Simulation summary

* AgPt3Sn4Sr2 (P-4m2): SOGGA11 average DOS within approximately ±0.4 eV of the Fermi level 0.447 states/eV per atom
* 3R-niobium(IV) sulfide: r²SCAN+rVV10 average DOS within approximately ±0.4 eV of the Fermi level 0.698 states/eV per atom
* Te4Ti5 (I4/m): r²SCAN average DOS within approximately ±0.2 eV of the Fermi level 0.724 states/eV per atom
* Ba2MnS6U (Fm-3m): optB88-vdW+U maximum atom-resolved spin moment 4.217 μB